First-principles data

AlB3N2P2 (space group Pmm2); PBE+D3(BJ); E_f -0.2 eV atom⁻¹
InScYN3 (space group P3m1); optB88-vdW; E_f -1.3 eV atom⁻¹